At the r²SCAN level, Ba₆MoWO₁₂ (space group R3̄, rhombohedral) shows a VRH shear modulus G of 22.41 GPa, a Hill-averaged Young's modulus of 61.92 GPa, a C11 of 127.7 GPa, a C12 of 65.56 GPa, a C13 of 71.10 GPa and a C33 of 115.1 GPa.
According to PET-OMat-S (machine-learned potential), Sc₃Ir₂Sn (space group P4/mmm, tetragonal) has a VRH shear modulus G of 43.21 GPa, a Hill-averaged Young's modulus of 113.5 GPa, a C11 of 191.9 GPa, a C12 of 53.16 GPa, a C13 of 72.60 GPa and a C33 of 137.7 GPa.
According to SevenNet-0 (machine-learned potential), LiMnCl₃ (space group R3̄, rhombohedral) has a VRH shear modulus G of 5.70 GPa, a Hill-averaged Young's modulus of 15.46 GPa, a C11 of 38.03 GPa, a C12 of 14.82 GPa, a C13 of 6.55 GPa and a C33 of 32.24 GPa.
According to PET-OMat-S (machine-learned potential), TaNbIrAl3 (space group P63mc) has a VRH shear modulus G of 94.97 GPa, a Hill-averaged Young's modulus of 239.6 GPa, a highest Γ-point phonon frequency of the simulation cell of 517.8 cm-1, an energy relative to the composition-weighted average of Ta₂IrAl₃ and Nb₂IrAl₃ in their P63/mmc forms of 1.481 meV per atom, a VRH Poisson's ratio of 0.262 and a polycrystalline longitudinal elastic wave velocity vl of 5.510 km/s.